DFT results

compound; symmetry; theory; energy above hull [meV/atom]; cohesive energy [eV/atom]; density [g/cm³]; measured
RbKCl2; R-3m; r2SCAN+rVV10; 5; 3.37; 2.49; K0.5Rb0.5Cl (alloy, rock salt, Fm-3m): density = 2.434 g/cm³ (300 K, X-ray density)